Simulation summary

monoclinic lanthanum tantalum oxide (LaTa₃O₉) [C2/m], O-site N (N_O), site 8j at 0.01 0.24 0.77 by r²SCAN with HSE06 band edges (remark: further charges may be stable) -> no-phonon line energy for electron trapping by the defect in charge state 0 2.18 eV, Franck-Condon shift dFC for capture of an electron by a center of charge 0 1.15 eV, ⟨ħω⟩ (e⁻ capture, initial q = 0) 60 meV, lower bound on the Huang–Rhys factor S for electron capture in charge state 0 19.1, configuration-coordinate crossing-point barrier for electron capture by the 0 charge state 0.23 eV, luminescence band maximum for radiative capture of an electron by the defect with charge 0 1.03 eV
orthorhombic UO₂Cl₂ (uranyl dichloride) [Pnma], U-site Ta (Ta_U) by HSE -> (-/+) transition level above the valence band 2.12 eV, (-/+) transition level below the conduction band 1.31 eV
monoclinic Er1 F1 Mo1 O4 [P2₁/c], Mo on the Er site (Mo_Er) by r²SCAN with HSE06 band edges -> no-phonon line energy for electron trapping by the defect in charge state +2 2.75 eV, Franck-Condon shift dFC for capture of an electron by a center of charge +2 0.90 eV, ⟨ħω⟩ (e⁻ capture, initial q = +2) 66 meV, lower bound on the Huang–Rhys factor S for electron capture in charge state +2 13.6, configuration-coordinate crossing-point barrier for electron capture by the +2 charge state 0.96 eV, luminescence band maximum for radiative capture of an electron by the defect with charge +2 1.85 eV
rhombohedral strontium ruthenium oxide (Sr₃RuO₆) [R3̄], (112̄0) slab, outermost layer SrO (out of SrO₂), subsurface SrO₂ and 2 O by r²SCAN -> vacuum work function 3.89 eV
HfSiO4 [I41/amd], P on Si's site by HSE -> (-/+) transition level above the valence band 5.68 eV, (-/+) transition level below the conduction band 1.56 eV
Nb4Ni2N [Fd-3m], dilute Al solute by r²SCAN (remark: it replaces Ni) -> enthalpy of solution at saturation -0.17 eV, volume difference relative to the pure host 3.2 Å³ per solute atom
matlockite-type neodymium oxide chloride, O vacancy defect (Vac_O) by r²SCAN with HSE06 band edges (remark: further charges may be stable) -> photoluminescence linewidth at 300 K for recombination of a valence-band hole with the defect in charge state +1 0.59 eV
Sc2(CN2)3 [R-3c], (01-12) surface, ending in N over C by r²SCAN -> occupied surface-state energy relative to the VBM 0.36 eV, tensile surface stress τ averaged over in-plane directions 0.0 N/m
beta-trisilicon tetranitride, pair made of Si-site Ti and Si-site Ge (Ti_Si–Ge_Si) by HSE (remark: shallow levels aren't counted) -> highest charge state in which the defect is stable 0 e
Ca3CoIrO6 [R-3c], (10-11) surface, ending in O over CaCo, from the bulk band edges by r²SCAN -> conduction band minimum below the vacuum level 3.37 eV
tetragonal ordered MgSn₀.₅Si₀.₅P₂ [I4̄], P-site C (C_P), in the growth that favours it most by r²SCAN with HSE06 band edges -> defect formation energy at the valence band maximum (q = +1) 3.71 eV, defect formation energy at the valence band maximum (q = 0) 3.18 eV, defect formation energy at the valence band maximum (q = -1) 3.67 eV
rhombohedral BaMg(CO₃)₂ (barium magnesium carbonate) [R3̄], H in an interstitial position (Hᵢ) by r²SCAN with HSE06 band edges -> (-/+) transition level above the valence band 3.08 eV, (-/+) transition level below the conduction band 3.17 eV